Simulation summary

Q: What does SG4 give for Mg$_{2}$AgPd$_{3}$Zn$_{2}$ [Fmmm]?
A: The volume per atom is 14.9 Å³/atom.